First-principles data

We ran HSE06 on a neutral vacant selenium site (site 3 of 3) in Cd3Hg2Se5 (Cm, monoclinic) (30-atom host supercell, chemical potentials taken from the elemental phases) and found that its formation energy is 2.21 eV.

We ran r2SCAN on a neutral vacant nitrogen site (next to 4 Ti) in TiWN2 (P3m1, trigonal) (32-atom host supercell, chemical potentials taken from the elemental phases) and found that its formation energy is 3.47 eV.

When a neutral vacant nickel site (next to 4 Ni, 6 Pt and 2 V) in VPt5Ni6 (Immm, orthorhombic) (36-atom host supercell, chemical potentials taken from the elemental phases) is calculated with r2SCAN, the formation energy is 1.00 eV.

When a neutral vacant indium site (site 2 of 3) in In3Ga2Al3As8 (P222, orthorhombic) (32-atom host supercell, chemical potentials taken from the elemental phases) is calculated with HSE06 (remark: doubtful: it includes the strain energy of another functional's geometry), the formation energy is 4.33 eV.